DFT results

| formula | system | functional | remark | result |
|---|---|---|---|---|
| interstitial H in non-crystalline In-Zn oxide of metal ratio In:Zn = 5:1 | Fermi energy at EC, chemical potential set by ½H2 | r2SCAN meta-GGA | a learned potential made the glass; not checked against measurements | site-to-site standard deviation of the formation energy in charge state +1 0.23 eV; SD over sites of the formation energy E_f in the -1 charge state (non-hydride configurations excluded at -1) 0.37 eV |
| oxygen vacancy in amorphous InGaZnO4 (cooling rate 270 K/ps) | Fermi energy at EC, chemical potential set by ½O2 | r2SCAN meta-GGA | a learned potential made the glass; not checked against measurements | site-to-site standard deviation of the formation energy in charge state +2 0.69 eV |
| O interstitial in amorphous In-Ga-Zn-O (In:Ga:Zn = 1:2:1) | Fermi energy at EC, chemical potential set by ½O2 | HSE06 hybrid DFT | a learned potential made the glass; not checked against measurements, and a related check on crystals missed | site-to-site standard deviation of the formation energy in charge state 0 0.20 eV; site-to-site standard deviation of the formation energy in charge state -2 0.37 eV |
| Cl interstitial in amorphous In-Ga-Zn-O (In:Ga:Zn = 10:1:1) | Fermi energy at EC, chemical potential set by ½Cl2 | HSE06 hybrid DFT | a learned potential made the glass; not checked against measurements | site-to-site standard deviation of the formation energy in charge state -1 0.51 eV |
| O vacancy in amorphous In–Ga–Zn–O with a cation ratio In:Ga:Zn of 1:1:2 | Fermi energy at EC, chemical potential set by ½O2 | HSE06 (relaxed in HSE06) | a learned potential made the glass; not checked against measurements | site-to-site standard deviation of the formation energy in charge state +2 0.55 eV |
| O vacancy filled by one H in amorphous In-Ga-Zn oxide, In:Ga:Zn atomic ratio 3:1:1 | Fermi energy set to the CBM, with respect to ½O2 and ½H2 | DD-PBE0 | a learned potential made the glass; not checked against measurements | site-to-site standard deviation of the formation energy in charge state +1 0.44 eV |
| N_O in amorphous In-Ga-Zn-O (In:Ga:Zn = 5:1:6) | Fermi energy set to the CBM, with respect to ½N2 and ½O2 | HISS | a learned potential made the glass; not checked against measurements, and a related check on crystals missed | site-to-site standard deviation of the formation energy in charge state +1 0.56 eV; site-to-site standard deviation of the formation energy in charge state -1 0.32 eV |
| O vacancy in amorphous In–Ga–Zn–O with a cation ratio In:Ga:Zn of 4:1:1 | Fermi energy at EC, chemical potential set by ½O2 | r2SCAN meta-GGA | a learned potential made the glass; not checked against measurements; some of its traps are shallow in r2SCAN, and may ionise in a larger cell | site-to-site standard deviation of the formation energy in charge state 0 0.27 eV |